Ru(0001), with a full layer of H in fcc hollows, surface Ru atom (bonded to 4 H and 9 Ru; 0.1 Å above the adsorbate-free surface's top heavy atom) beside reacted Br2 (split into 2 × Br (on Ru)), coverage 0.99 per nm² / r2SCAN ΔSCF on r2SCAN+rVV10 geometries (remark: other products may be lower) / BE(Ru 3d5/2) relative to the Fermi edge with single-line experimental calibration: 279.96 eV / ΔE_B(Ru 3d5/2) relative to the substrate line: -0.03 eV / Ru 3d5/2 BE shift from the substrate line (initial-state part only): -0.16 eV / Ru 3d5/2 XPS shift due to final-state effects, measured from the substrate's own peak: 0.13 eV